First-principles data

According to DFT-r2SCAN, Sc6MgCu5 (Cmmm) has a nearest neighbours (Sc–Cu) of 2.77 Å and a nearest neighbours (Sc–Mg) of 2.91 Å.
At the DFT-HSE06 level, B9MgN (R-3m, No. 166) shows a calculated band gap of 2.37 eV.
At the DFT-r2SCAN level, MoPt6Zn (P4/mmm, No. 123) shows a shear modulus of 97.4 GPa, a Young's modulus of 259 GPa, a Poisson ratio of 0.33, a density of 18.4 g/cm³, a hydrostatic bulk modulus of 255 GPa and a universal anisotropy index of 0.26.
At the DFT-HSE06 level, Br6CsCuTe (C2, No. 5) shows a calculated least direct gap of 2.26 eV, a calculated band gap with spin-orbit coupling of 1.95 eV and a calculated least direct gap with spin-orbit coupling of 2.00 eV.
At the DFT-r2SCAN level, EuO8S2Tl (P2/c, No. 13) shows a nearest neighbours (S–O) of 1.45 Å, a nearest neighbours (Eu–O) of 2.34 Å and a nearest neighbours (Tl–O) of 3.00 Å.
According to r2SCAN+rVV10, Se6Sn2Tl3Y (C2/m, No. 12) has an electrons per atom (filled shells, Sn 5p) of 1.9, an electrons per atom (filled shells, Se 4p) of 4.5 and a band centre from the Fermi level (filled shells, Se 4p) of -2.81 eV.
At the DFT-r2SCAN level, Pd5Ti4 (P63/mcm, No. 193) shows a states at the Fermi level per eV per atom of its element (Ti 3d) of 1.28 and a states at the Fermi level per eV per atom of its element (Pd 4d) of 0.21.
According to r2SCAN+rVV10, Br4ITl (C2/c, No. 15) has a formation energy of -0.36 eV/atom.
According to r2SCAN+rVV10, La2SbTe (R-3m, No. 166) has a states at Fermi level with spin-orbit coupling of 0.45 per eV per atom.
According to DFT-HSE06, OsPS (P21/c) has a calculated least direct gap of 2.05 eV, a calculated band gap with spin-orbit coupling of 1.56 eV and a calculated least direct gap with spin-orbit coupling of 1.97 eV.
According to r2SCAN+SOC, GaN5Sr6 (P63/mcm, No. 193) has a valence spin splitting of 0.00 meV, a valence spin splitting coefficient α of 0.00 eV Å, a conduction spin splitting of 0.00 meV and a conduction spin splitting coefficient α of 0.00 eV Å.
At the r2SCAN shifted to the HSE06 gap level, ordered ZnW0.5Mo0.5N2 (P-6m2, No. 187) shows a calculated onset above band gap of 1.39 eV, an onset of direct absorption at 10 per μm of 2.73 eV, a direct absorption at 589 nm of 0.00 per μm and an efficiency of an ideal solar cell 0.5 μm thick by direct absorption of 4.7 %.
According to DFT-r2SCAN, RhSiY (P21/c, No. 14) has a field gradient Vzz (Y) of 2.78 ×10²¹ V/m², a field gradient's asymmetry (Y) of 0.76, a field gradient Vzz (Rh) of 4.94 ×10²¹ V/m², a field gradient's asymmetry (Rh) of 0.62, a field gradient Vzz (Si) of -3.32 ×10²¹ V/m² and a field gradient's asymmetry (Si) of 0.94.
According to DFT-r2SCAN, Pd5Pt5Cu2 (C2/m) has a field gradient Vzz (Cu) of -0.62 ×10²¹ V/m², a field gradient's asymmetry (Cu) of 0.97, a quadrupole coupling size (Cu) of 3.29 MHz and a highest NQR line (Cu) of 1.89 MHz.
At the DFT-r2SCAN level, TlAgZrSeS2 (P21/m) shows a distance to the next valence band of 0.38 eV.
At the DFT-r2SCAN level, Li2Mo4O13 (P-1) shows an electron density of states mass of 7.7 m_e, an effective density of conduction states at 300 K of 5.4e+20 per cm³, a distance to the next conduction band of 0.05 eV, a hole mass of 4.0 m_e, a hole density of states mass of 4.2 m_e and an effective density of valence states at 300 K of 2.2e+20 per cm³.